DFT results

Calculations on Ni₆Cd₃Sn₂ in C2/m with r²SCAN yield a magnetic moment of 0.00 μB per atom. With r2SCAN+rVV10, we obtain for ZrTiO₄ in P2/c a magnetic moment of 0.00 μB per atom. Calculations on Ta2O5 in Fm-3m with HSEsol yield a magnetic moment of 0.00 μB per atom. Calculations on CoGeTeO₆ in P4₂nm with r2SCAN+U yield a magnetic moment of 0.00 μB per atom. Calculations on YMgAlGeO6 in P21/c with r²SCAN yield a magnetic moment of 0.00 μB per atom. Calculations on Ti₈Nb₃SbO₂₆ in P2/m with r²SCAN yield a magnetic moment of 0.00 μB per atom. Calculations on Pb3Bi2S6 in R-3m with r2SCAN+rVV10 yield a magnetic moment of 0.00 μB per atom. With r2SCAN+D4, we obtain for LiUO3Cl in Imma a magnetic moment of 0.00 μB per atom. Calculations on CsLi₂AlAs₂ in Ibam with r2SCAN+rVV10 yield a magnetic moment of 0.00 μB per atom. With r²SCAN, we obtain for Hf₂SnN₄ in Imma a magnetic moment of 0.00 μB per atom. With r2SCAN+rVV10, we obtain for α-LiUO₂(AsO₄) a magnetic moment of 0.00 μB per atom. Calculations on TlInSe₂ in R-3m with r2SCAN+rVV10 yield a magnetic moment of 0.00 μB per atom. Calculations on Rb₂HgH₄ in P2₁/m with r²SCAN yield a magnetic moment of 0.00 μB per atom. Calculations on Fe₃Rh₂Ga in P-3m1 with r²SCAN yield a magnetic moment of 1.61 μB per atom. Calculations on OsPtAg in R-3m with r²SCAN yield a magnetic moment of 0.00 μB per atom. Calculations on rocksalt SnTe in Fm-3m with rev-vdW-DF2 yield a magnetic moment of 0.00 μB per atom. Calculations on B₃AsP₂ in Cc with r²SCAN yield a magnetic moment of 0.00 μB per atom. Calculations on CsHf5Nb3Zn2Bi4 in Pmm2 with r2SCAN+rVV10 yield a magnetic moment of 0.00 μB per atom. Calculations on Cs₃NaSe in Pm-3m with r2SCAN+rVV10 yield a magnetic moment of 0.00 μB per atom. With r²SCAN, we obtain for CoNiSn₃ in P3m1 a magnetic moment of 0.00 μB per atom. Calculations on Ni₃In₂Al₂ in I4/mmm with r²SCAN yield a magnetic moment of 0.00 μB per atom. With r²SCAN, we obtain for Ga₂₇AsN₂₆ in I-4m2 a magnetic moment of 0.00 μB per atom. Calculations on NbWO₄ in P-1 with r²SCAN yield a magnetic moment of 0.00 μB per atom. With r²SCAN, we obtain for ScPt₂Sn in Fm-3m a magnetic moment of 0.00 μB per atom. With r2SCAN+rVV10, we obtain for Mg₂GaPN₄ in Pmn2₁ a magnetic moment of 0.00 μB per atom. Calculations on Ti₂Ta₂C₃ in C2/m with r²SCAN yield a magnetic moment of 0.00 μB per atom. Experiment gives MnB2 (P6/mmm) a saturation moment per atom of 0.0833 μB (AlB2 type, bulk magnetic measurements). With r2SCAN+rVV10, we obtain for AlB2-type MnB2 in P6/mmm a magnetic moment of 0.00 μB per atom. Calculations on Cs₂SiSb₂ in Pccn with r2SCAN+rVV10 yield a magnetic moment of 0.00 μB per atom. Calculations on LaNi₂Sb₂ in P4/nmm with r²SCAN yield a magnetic moment of 0.00 μB per atom. Calculations on Sr₃NiNb₂O₉ in P-3c1 with r²SCAN yield a magnetic moment of 0.00 μB per atom. Calculations on Ba₁₁BiCu₆W₆O₃₆ in P1 with r2SCAN+U (remark: the magnetic order is undecided) yield a magnetic moment of 0.08 μB per atom. With rev-vdW-DF2, we obtain for 2H-NbTe₂ a magnetic moment of 0.00 μB per atom.